Simulation summary

Crystal & Symmetry & System & Theory & Remark & Electron effective mass m* [m_0] & expt. \\
\hline
monoclinic TaSb2BiO10 & Cm & at 8 GPa & GGA-PBEsol & - & 0.42 & - \\
fcc Ar & Fm-3m & - & GLLB-SC & doubtful: the result may owe much to the strain of another method's geometry & 0.66 & electron mass 0.45 m_e (solid, from Wannier series of methyl iodide impurity, impurity absorption spectra) \\
tetragonal copper cadmium gallium sulfide (CuCd2GaS4) & I-42m & -1.5% uniaxial strain along [001], other dimensions held & HSE & - & 0.18 & - \\
trigonal cesium indium molybdenum oxide (CsInMo2O8) & P-3m1 & - & LAK & - & 3.07 & - \\
pyrite-type SiN2 & - & +1.2% uniaxial strain along [001] & GFN1-xTB (tight binding) & doubtful & 1.95 & - \\
cubic intermetallic SrZrIrAl & F-43m & - & r²SCAN & - & 0.26 & - \\
CaZrP2O8 & C2/m & - & DFT-LDA & - & 1.55 & - \\
tetragonal potassium lithium chromium oxide (KLiCrO4) & I-4 & - & MGGAC & - & 5.02 & - \\
trigonal Hg2Zn4S3Se3 & P3m1 & - & HSE & - & 0.13 & - \\
C5Cl3MnO5Sn & P21/c & -1% biaxial strain in the (001) plane & r²SCAN & - & 1.89 & - \\
rhombohedral KAg2PCl6 & R3 & - & rev-vdW-DF2 & - & 1.64 & - \\
Cd3BeSeTe3 & P3m1 & - & MVS & - & 0.22 & - \\
triclinic C2H18ZnN2O12S2 & P-1 & at 1 GPa & DFT-LDA & - & 0.80 & - \\
C22H18N4O6S2 & P21/c & - & r²SCAN+D3(BJ) & doubtful & 5.28 & - \\
cubic beryllium telluride & F-43m & - & GAM & - & 0.41 & - \\
monoclinic CsSbH & C2/m & - & HSE & - & 0.46 & - \\